According to HSE06, Ag3SbF12 (P-1) has an electronic permittivity of 3.61, a refractive index of 1.90, a birefringence of 0.366, a reflectance below the gap of 0.097 and an electronic polarisability of 26.2 Å³ per formula unit.